Computed values

Task: estimate the r²SCAN+U result for Bi2MgNiO6 (P21/c, #14).
Answer: electric field gradient (EFG) V_zz at bismuth nuclei -17.5 ×10²¹ V/m², bismuth electric field gradient (EFG) asymmetry parameter 0.37, size of the Bi NMR quadrupolar coupling C_Q 179 MHz, highest Bi NQR frequency 29.5 MHz, electric field gradient (EFG) V_zz at magnesium nuclei 0.78 ×10²¹ V/m² and magnesium electric field gradient (EFG) asymmetry parameter 0.63

Task: estimate the DFT-r2SCAN result for SrInSi (C2/m, #12).
Answer: ρλ along the worst axis 36.7 ×10⁻¹⁶ Ω m²

Q: What does r²SCAN+SOC give for C16H13ClO2S (P-1, #2)?
A: The valence-band spin-splitting energy is 0.00 meV, the spin-splitting coefficient α_VB is 0.00 eV Å, the energy separation of the spin-split conduction bands is 0.00 meV and the conduction-band spin-splitting coefficient α is 0.00 eV Å.

Task: estimate the DFT-r2SCAN result for CrNi6Al (P4/mmm, #123).
Answer: n(Cr 3d) per atom summed over filled states 5.1, barycentre of the filled part of the Cr 3d band referenced to the Fermi energy -2.57 eV, n(Ni 3d) per atom summed over filled states 8.9, barycentre of the filled part of the Ni 3d band referenced to the Fermi energy -2.12 eV, n(Al 3p) per atom summed over filled states 2.5 and barycentre of the filled part of the Al 3p band referenced to the Fermi energy -4.38 eV